PbPtSe in P3121 by PBEsol → formation energy from the elements -0.34 eV per atom